Computed values

Pt3Co3Ni4 (P3m1), fixed Fe3Co3Ni4 cell by DFT-PBEsol → average DOS within approximately ±0.2 eV of the Fermi level 1.231 states/eV per atom, spin polarisation near the Fermi level -64.45 %, highest spin magnetic moment among all atomic sites 1.688 Bohr magnetons
spinel Li2MoO4 by vdW-DF-C09 → isotropic shear modulus μ (Hill approximation) 44.36 GPa, polycrystalline Young's modulus (Hill) 110.7 GPa, C11 122.5 GPa, C12 48.44 GPa, C44 50.03 GPa
InCuFe2S4 (I-42m), (001) in-plane biaxial strain of +1.5% by DFT-PBEsol → lattice parameter along the a axis 5.403 Å, c-axis lattice parameter 10.35 Å, density ρ 4.598 g/cm3, mean NN distance 2.277 Å, shortest Cu–X distance (X in the first shell) 2.269 Å, largest Cu–ligand distance in the first coordination shell 2.269 Å
PdSe2 (Pa-3), +2% uniaxial strain along [010], other dimensions held by LDA+SOC → strain energy 2.580 meV/atom, uniaxial tensile stress (negative in compression) 2.323 GPa
HfMoO5 (Amm2), at 2 GPa by DFT-r2SCAN → average DOS within approximately ±0.2 eV of the Fermi level 0.348 states/eV per atom
hcp La by MVS → average DOS within approximately ±0.2 eV of the Fermi level 1.704 states/eV per atom, average Fermi velocity 3.941 10⁵ m/s
tetragonal scheelite BiVO4, (001) in-plane biaxial strain of -0.8% by WC → average electron effective mass 1.00 m_0
La3Pt3InGaSn (Pm), (100) in-plane biaxial strain of -1.5% by DFT-r2SCAN → lattice parameter along the a axis 7.614 Å, b-axis lattice constant 4.126 Å, c-axis lattice parameter 7.480 Å, density ρ 10.53 g/cm3, mean NN distance 2.866 Å, shortest In–X distance (X in the first shell) 2.855 Å
Ta2MnNi (P4/mmm), on the lattice of Ta2MnRu by DFT-PBEsol → average DOS within approximately ±0.2 eV of the Fermi level 0.996 states/eV per atom, average Fermi velocity 2.995 10⁵ m/s
Ba2DyBiO6 (Fm-3m), at 8 GPa by DFT-PBEsol (remark: doubtful: the average over energy may be far from the value at the Fermi level itself, and can even change the other way) → average DOS within approximately ±0.2 eV of the Fermi level 0.355 states/eV per atom
NbSe2 (P63mc) by DFT (LDA) (remark: doubtful: it includes the strain energy of another functional's geometry) → E_f -0.89 eV per atom
Pb4GeS5 (I4) by DFT-r2SCAN → average electron effective mass 0.26 m_0
Ta5Hf4Ni (P4/mmm) by DFT-HSE06 → computed band gap 0.00 eV
Mg3Au2Zn (Cmmm), -2% [010] uniaxial strain by DFT-r2SCAN → atomic volume 17.2 Å³ per atom
BaSrAgCuO4 (Pmmm), strained +1.2% in shear between [100] and [001] by DFT-PBEsol → average DOS within approximately ±0.2 eV of the Fermi level 0.175 states/eV per atom, strain energy 0.274 meV/atom, τ_shear 0.498 GPa
As2O3 (R3m), -3% [1-100] uniaxial strain by r²SCAN+D3(BJ) → direction-averaged hole mass mh (harmonic mean) 1.131 m_0, strain energy 6.725 meV/atom, uniaxial tensile stress (negative in compression) -3.923 GPa
Fe4AuGeC2 (P-6m2) by DFT-r2SCAN → magnetic moment per atom 0.77 μB/atom
K2CaCd2Te4 (C2/m) by MACE-MPA-0+D3(BJ) (machine-learned potential) → E_f -0.94 eV per atom
C4H12F4O2Se2Sn2 (P-1), at 1 GPa by rVV10 → atomic volume 11.3 Å³ per atom
L12 Fe3Ge by PET-OMat-S (machine-learned potential) → compression modulus 148 GPa
Au2SnSb2 (R-3m), -1.5% biaxial strain in the (0001) plane by DFT-HSE06 → computed band gap 0.00 eV
Ni2CuIn4 (R-3m) by SevenNet-0 (machine-learned potential) → compression modulus 78 GPa
SrAg2Al3 (P6/mmm) by DFT-PBEsol → E_f -0.31 eV per atom
Rb2CaSe2O8 (R-3m) by DFT-PBEsol (remark: without LO-TO splitting) → ω_max(Γ) 911 1/cm
Sc5In4Ga (P4/mmm) by optB88-vdW (remark: doubtful: it includes the strain energy of another functional's geometry) → E_f -0.47 eV per atom
ScRh4In3 (R-3m) by MACE-MPA-0 (machine-learned potential) → atomic volume 16.9 Å³ per atom
AuAgIn2 (P3m1), at 3 GPa by DFT-r2SCAN → average DOS within approximately ±0.2 eV of the Fermi level 0.319 states/eV per atom
C18H4F4N4S4 (P-1), under an applied pressure of 4.5 GPa by rVV10 (remark: doubtful: the cell isn't fully relaxed) → direction-averaged hole mass mh (harmonic mean) 1.273 m_0
TiCuAl (Imma) by OFR2 → average DOS within approximately ±0.2 eV of the Fermi level 0.574 states/eV per atom, spin polarisation near the Fermi level 1.32 %, highest spin magnetic moment among all atomic sites 0.858 Bohr magnetons
ZrCu2Ni2In (P-4m2) by DFT-r2SCAN → E_f -0.28 eV per atom
La2PAs (P4/mmm) by r²SCAN+D4 → atomic volume 28.6 Å³ per atom
ZrTiGeSi3 (C2), +3.6% uniaxial strain along [001], other dimensions held by DFT-PBEsol → average DOS within approximately ±0.2 eV of the Fermi level 0.379 states/eV per atom, strain energy 18.50 meV/atom, uniaxial tensile stress (negative in compression) 10.61 GPa